First-principles data

| crystal | space group | method | result | expt. |
|---|---|---|---|---|
| hexagonal W₁₃Ta₃Rb₃S₃₂ | No. 174 | the study of doping limits (r²SCAN+rVV10, against HSE06's band edges) | Fermi-level limit for hole doping, measured upward from the top of the valence band 0.77 eV; EC − EF at the n-type doping limit 0.81 eV; lower of the two doping limits, each measured into the gap from its band edge 0.77 eV | - |
| tetragonal Ni₄NpAs₂ | No. 136 | r2SCAN | calculated band gap 0.0 eV | - |
| tetragonal Al₁₃Ti₄Zr₃ | No. 123 | r2SCAN | volumetric mass density 4.05 g/cm3; energy relative to competing phases 71 meV per atom; cohesive energy 4.58 eV per atom; N(EF) 0.42 per eV per atom | - |
| tetragonal Zr₉S₂(105) surface | No. 141 | r2SCAN | surface energy σ 1.7 J/m² | - |
| PbHfS3 | R3c | r2SCAN | calculated band gap 1.5 eV | - |
| monoclinic IrSiTe | No. 14 | r²SCANh | formation enthalpy -0.6 eV per atom | - |
| B1 NbC | - | r²SCAN+rVV10 | bulk elastic modulus 317 GPa | bulk modulus 307 GPa (initial value from lattice parameter compression, shock-based marker pressure scale, high-pressure X-ray diffraction) |
| tetragonal Ni₂NdGe₂(103) surface | No. 139 | RPBE | RPBE adsorption energy of H 0.06 eV; RPBE adsorption energy of N 0.27 eV; hydrogen adsorption energy minus nitrogen adsorption energy calculated with the RPBE functional -0.21 eV | - |